DFT results

Task: estimate the r2SCAN meta-GGA result for Ca2In3Cu2 (space group C2/m).
Answer: ΔH<sub>f</sub> -0.3 eV atom⁻¹

Q: What does DFT (PBEsol) give for MgCd3TeSe3 (space group Cm)?
A: The ΔH<sub>f</sub> is -0.7 eV atom⁻¹.